[DFT (PBEsol)] Co3Cu (I4/mmm, #139): atomic volume = 10.7 A^3/atom
[SCAN] RuCuAl2 (Cmme), +2.4% uniaxial strain along [100]: electronic density of states near the Fermi level (within about 0.2 eV) = 0.498 states/eV per atom